Crystal  Symmetry  System  Functional  Volume [A^3/atom]
K1 Li1 O1  P4/nmm, No. 129  -  DFT-PBEsol  13.0
In1 Sb1 Sn1  P3m1, No. 156  +0.75% uniaxial strain along [0001]  rev-vdW-DF2  29.9